## low-density non-crystalline InGaZnO4 (mass density 5.24 g/cm³), O atom (bonded to 3 In and 1 Zn at 2.10 to 2.33 Å), quenched structure 3, no defects
r2SCAN with semicore states results
remark: such values missed their lab check; a learned potential made the glass
quadrupole coupling C_Q of ¹⁷O: 4.05 MHz